First-principles data

* Cs2TiGe3O9 [P63/m, No. 176], at 600 K: DFT-r2SCAN median mean free path of heat-carrying phonons 9.0 nm, median group velocity v_g of the heat carriers 2.3 km s⁻¹, median phonon scattering time for heat-carrying modes 3.1 ps
* Ba2BiInSe5 [Cmc21, No. 36]: DFT-HSE06 high-frequency dielectric constant 7.20, refractive index 2.68, birefringence δ 0.258, reflectivity below the band gap 0.209, electronic polarizability 43.9 Å³ per formula unit
* β-KBiSe2, hole-type charge carriers: HSE06 + spin-orbit coupling Seebeck coefficient S at T = 600 K and doping concentration 1e+18 cm⁻³ 808 μV K⁻¹, Seebeck coefficient S at T = 600 K and doping concentration 1e+19 cm⁻³ 610 μV K⁻¹, Seebeck coefficient S at T = 600 K and doping concentration 1e+20 cm⁻³ 412 μV K⁻¹, Seebeck coefficient S at T = 600 K and doping concentration 1e+21 cm⁻³ 213 μV K⁻¹
* NaCa3RuO6 [R-3c, No. 167], at 300 K: DFT-r2SCAN κ_L along a in a single 100 nm grain 3.4 W m-1 K-1, lattice thermal conductivity κ_L of an individual 100 nm crystallite along the b axis 3.4 W m-1 K-1, c-axis lattice thermal conductivity of a single 100 nm grain 4.3 W m-1 K-1